CH3CH2CH2C on the Al/Sc-terminated (111) surface of Al3Sc / optB88-vdW//rev-vdW-DF2 (remark: the same calculation in rev-vdW-DF2 missed its lab check) / formation energy (against CH4(g) and H2(g)) 2.96 eV
F dopant at the O site of amorphous In-Zn-O with cation ratio In:Zn = 1:5, for E_F at the conduction band minimum and ½F2 and ½O2 reservoirs, at the oxygen site formerly bound to zinc at 1.98 and 2.01 Å and indium at 2.16 and 2.23 Å / HISS (remark: a learned potential made the glass; not checked against measurements; one site in one model) / formation energy (charge +1) -0.69 eV
Ti(C2H5)Br3 adsorbed on the (110) facet of Al3Ti with Al as the terminating layer / optB88-vdW//rev-vdW-DF2 (remark: the same calculation in rev-vdW-DF2 missed its lab check) / formation energy (against Ti(s), HBr(g), CH4(g) and H2(g)) -4.77 eV
Rh(hfac) adsorbed on Rh(111), hfac: hexafluoroacetylacetonate / optB88-vdW//rev-vdW-DF2 (remark: the same calculation in rev-vdW-DF2 missed its lab check) / formation energy (against Rh(s), H2O(g), CH4(g), HF(g) and H2(g)) 9.31 eV
Ni(EtCp) adsorbed on Ni/Si-terminated NiSi(111) / RPBE//rev-vdW-DF2 (remark: the same calculation in rev-vdW-DF2 missed its lab check) / formation energy (against Ni(s), CH4(g) and H2(g)) 6.93 eV
N dopant at the O site of amorphous Ga-Zn-O with cation ratio Ga:Zn = 2:1, O site originally coordinated by three Ga at 1.86, 1.92 and 2.02 Å, Fermi level at the CBM, relative to ½N2 and ½O2 / HSE06 (relaxed in HSE06) (remark: a learned potential made the glass; not checked against measurements, and a related check on crystals missed; one site in one model) / formation energy (charge 0) 4.61 eV / formation energy (charge -1) 3.14 eV
AlHCl on the Al/Co-terminated (110) surface of CoAl / RPBE//rev-vdW-DF2 (remark: the same calculation in rev-vdW-DF2 missed its lab check) / formation energy (against Al(s) and HCl(g)) -2.75 eV
H interstitial in amorphous In-Ga-Zn-O (In:Ga:Zn = 10:1:1), site-averaged, E_F at the CBM, relative to ½H2 / DD-PBE0 (remark: a learned potential made the glass; not checked against measurements) / formation energy (charge +1) -0.96 eV / formation energy (charge -1, counting only the hydride at -1) 1.08 eV
interstitial O in amorphous In-Ga-O with an In/Ga atomic ratio of 1/5, at a site where it rests at charge 0 as a peroxide ion, with O bonded to Ga at 1.88 Å, Ga at 1.96 Å, and O bonded to Ga at 1.87 Å, Fermi level at the conduction band minimum, against ½O2 / hybrid DFT (HSE06) (remark: a learned potential made the glass; not checked against measurements, and a related check on crystals missed; a single hole may be bound too weakly; one site in one model) / formation energy (charge -1) 0.43 eV
N on O's site in amorphous Ga-Zn oxide (Ga:Zn = 1:5), at an O site originally bonded to Zn at 1.93 Å, Zn at 1.95 Å, Zn at 1.95 Å, Zn at 2.02 Å, Fermi level at the conduction band minimum, against ½N2 and ½O2 / DFT (r2SCAN) (remark: a learned potential made the glass; not checked against measurements, and a related check on crystals missed; a single hole may be bound too weakly; one site in one model) / formation energy (charge 0) 4.45 eV
EtCp adsorbed on Co(0001) / r2SCAN+rVV10//rev-vdW-DF2 (remark: the same calculation in rev-vdW-DF2 missed its lab check) / formation energy (against CH4(g) and H2(g)) 6.15 eV
O vacancy near the interface of ZrO2/SiO2 on Si(001), 0.1 Å into the amorphous SiO2 from interface 1, the upper (001) face of Si against SiO2, at a site bonded to 2 Si, Fermi level at the VBM of Si, against O2 molecules / hybrid DFT (HSE06) (remark: one site in one model; not checked against measurements) / formation energy (charge 0) 4.45 eV